Crystal & Space group & Case & Method & Remark & Result \\
\hline
In1 P1 & F-43m & ordered alloy with Mg substituting for 1 of 8 In atoms, electrically neutral F-43m cell of In$_7$MgP$_8$, tensile test along [111], fully relaxed apart from the imposed strain & RPBE & not checked against measurements; earlier instabilities weren't tested & tensile σ$_{ideal}$ (first true-stress peak) 9.18 GPa; engineering tensile strain at peak stress 15 %; relative change in ideal tensile strength (ITS) compared with the undoped material -1.2 % \\
defect-free single crystal of face-centered cubic Cu & - & strained along the (221) normal at 0 K, transverse cell clamped, shear-free, in the smallest cell so no slip can occur & r2SCAN & not checked against measurements & highest normal stress reached in ideal tensile deformation 23.1 GPa \\